Simulation summary

cubic SrO(100)/cubic Cu3TaSe4(100) interface | r2SCAN+rVV10 | minimum distance across the interface d_min: 1.86 Å